{"formula": "CaMgSn₂O₆", "sg": "Imm2, orthorhombic", "xc": "r2SCAN meta-GGA", "remark": "doubtful: the cell and its end members may not have kept one structure", "energy of mixing from CaSnO3 and MgSnO3 in the Imma structure [meV/atom]": 14.77}